Formula; Case; Method; Remark; Ionization potential [eV]
Mo3Se5Te; 2D form; PBEsol; doubtful; 5.1
WMoS4; sheet; PW91; -; 5.9